First-principles data

Formula, Space group, Theory, Result
Pd8AuAl2, C2/m, DFT (r2SCAN), Pd 4d partial density of states at the Fermi level per eV per Pd atom 0.38; Au 5d partial density of states at the Fermi level per eV per Au atom 0.14; Al 3p partial density of states at the Fermi level per eV per Al atom 0.27
MgInGa2, Cmcm, DFT (r2SCAN), In 5s partial density of states at the Fermi level per eV per In atom 0.15; In 5p partial density of states at the Fermi level per eV per In atom 0.23; Ga 4s partial density of states at the Fermi level per eV per Ga atom 0.084; Ga 4p partial density of states at the Fermi level per eV per Ga atom 0.39
WRh4Zn3, P4/mmm, DFT (r2SCAN), W 5d partial density of states at the Fermi level per eV per W atom 0.63; Rh 4d partial density of states at the Fermi level per eV per Rh atom 0.30; Zn 3d partial density of states at the Fermi level per eV per Zn atom 0.007
ThAu2Hg, Fm-3m, DFT (r2SCAN), Th 6d partial density of states at the Fermi level per eV per Th atom 0.96; Th 5f partial density of states at the Fermi level per eV per Th atom 0.27; Au 5d partial density of states at the Fermi level per eV per Au atom 0.069; Hg 5d partial density of states at the Fermi level per eV per Hg atom 0.016
La2Ni3AuGa4, P-4m2, DFT (r2SCAN), La 5d partial density of states at the Fermi level per eV per La atom 0.90; La 4f partial density of states at the Fermi level per eV per La atom 0.090; Ni 3d partial density of states at the Fermi level per eV per Ni atom 0.63; Au 5d partial density of states at the Fermi level per eV per Au atom 0.15; Ga 4s partial density of states at the Fermi level per eV per Ga atom 0.051; Ga 4p partial density of states at the Fermi level per eV per Ga atom 0.61
PtAu3, R-3m, DFT (r2SCAN), Pt 5d partial density of states at the Fermi level per eV per Pt atom 0.72; Au 5d partial density of states at the Fermi level per eV per Au atom 0.085
Ir2ZnSn2, Immm, DFT (r2SCAN), Ir 5d partial density of states at the Fermi level per eV per Ir atom 0.51; Zn 3d partial density of states at the Fermi level per eV per Zn atom 0.014; Sn 5s partial density of states at the Fermi level per eV per Sn atom 0.089; Sn 5p partial density of states at the Fermi level per eV per Sn atom 0.24
V2Co3Pt4, C2/m, DFT (r2SCAN), V 3d partial density of states at the Fermi level per eV per V atom 1.15; Co 3d partial density of states at the Fermi level per eV per Co atom 0.92; Pt 5d partial density of states at the Fermi level per eV per Pt atom 0.31
SrLaAg2, Amm2, DFT (r2SCAN), Sr 4d partial density of states at the Fermi level per eV per Sr atom 0.61; La 5d partial density of states at the Fermi level per eV per La atom 1.42; La 4f partial density of states at the Fermi level per eV per La atom 0.13; Ag 4d partial density of states at the Fermi level per eV per Ag atom 0.037
Rb4La3PaTe8, R-3m, r2SCAN+rVV10, La 5d partial density of states at the Fermi level per eV per La atom 0.59; La 4f partial density of states at the Fermi level per eV per La atom 0.039; Pa 6d partial density of states at the Fermi level per eV per Pa atom 0.61; Pa 5f partial density of states at the Fermi level per eV per Pa atom 2.17; Te 5s partial density of states at the Fermi level per eV per Te atom 0.003; Te 5p partial density of states at the Fermi level per eV per Te atom 0.039
Nb2Pd9Zn, P4/mmm, DFT (r2SCAN), Nb 4d partial density of states at the Fermi level per eV per Nb atom 0.79; Pd 4d partial density of states at the Fermi level per eV per Pd atom 0.078; Zn 3d partial density of states at the Fermi level per eV per Zn atom 0.001
ScAg2Ga2, R-3m, DFT (r2SCAN), Sc 3d partial density of states at the Fermi level per eV per Sc atom 0.66; Ag 4d partial density of states at the Fermi level per eV per Ag atom 0.050; Ga 4s partial density of states at the Fermi level per eV per Ga atom 0.044; Ga 4p partial density of states at the Fermi level per eV per Ga atom 0.27